According to r2SCAN, the (100) surface of V-Ga-Al compound V5GaAl2 in I4/mmm, no. 139 (9.1 Å thin film) has a work function of 4.52 eV.